* HfZr3O8 [Immm], Pd substituting for Zr (site 1 of 2), 1 in 6: GLLB-SC calculated widest band gap in the vicinity of the Fermi level 2.601 eV, calculated energy gap between occupied and unoccupied states 2.277 eV